According to r2SCAN, AlB2-type HfB$_2$ [P6/mmm] has a D(E) averaged from about 0.2 eV below to about 0.2 eV above E$_F$ of 0.093 states/eV per atom. According to optB88-vdW, L12 Pt3Zn [Pm-3m] has a D(E) averaged from about 0.2 eV below to about 0.2 eV above E$_F$ of 0.821 states/eV per atom and an average band velocity magnitude at E$_F$ of 4.649 10⁵ m/s. At the PBEsol level, the (010) face of orthorhombic Al$_3$Ni [Pnma] (t$_{film}$ = 7.3 Å) shows a D(E) averaged from about 0.2 eV below to about 0.2 eV above E$_F$ of 0.485 states/eV per atom. At the LDA level, the (110) face of beta-Co (t$_{film}$ = 3.7 Å) shows a D(E) averaged from about 0.2 eV below to about 0.2 eV above E$_F$ of 1.466 states/eV per atom, a DOS spin polarization near E$_F$ of -80.28 % and a highest spin moment of any atom of 1.924 μ_B. At the PBE+D3 level, the (110) face of cubic LaO [Fm-3m] (t$_{film}$ = 7.2 Å) shows a D(E) averaged from about 0.2 eV below to about 0.2 eV above E$_F$ of 0.724 states/eV per atom. According to PBE, the (11-20) surface of NbVN2 [P3m1] (6.2 Å film) (remark: doubtful) has a D(E) averaged from about 0.2 eV below to about 0.2 eV above E$_F$ of 0.398 states/eV per atom. At the r2SCAN level, the (010) surface of WGeSi [Cmcm] (16.1 Å film) shows a D(E) averaged from about 0.2 eV below to about 0.2 eV above E$_F$ of 0.403 states/eV per atom. According to PBE, the (100) face of orthorhombic AlNi$_2$Sb [Pmn2$_1$] (t$_{film}$ = 7.7 Å) has a D(E) averaged from about 0.2 eV below to about 0.2 eV above E$_F$ of 0.477 states/eV per atom. According to r2SCAN+rVV10, the (100) surface of OsO2 [P42/mnm] (6.7 Å film) has a D(E) averaged from about 0.2 eV below to about 0.2 eV above E$_F$ of 0.543 states/eV per atom. At the MS2 level, a slab cut parallel to the (001) plane of VHfGe (ca. 7 Å thick, in the ordered crystal's own setting, outermost Ge sites occupied by Pb) shows a D(E) averaged from about 0.2 eV below to about 0.2 eV above E$_F$ of 1.199 states/eV per atom. At the PBEsol level, the (111) face of cubic FeCo$_3$ [Pm-3m] (t$_{film}$ = 8.0 Å) shows a D(E) averaged from about 0.2 eV below to about 0.2 eV above E$_F$ of 0.978 states/eV per atom, a DOS spin polarization near E$_F$ of -70.65 % and a highest spin moment of any atom of 2.732 μ_B. According to r2SCAN, the (100) face of orthorhombic CaSb$_2$ [Cmcm] (t$_{film}$ = 6.8 Å) has a D(E) averaged from about 0.2 eV below to about 0.2 eV above E$_F$ of 0.493 states/eV per atom.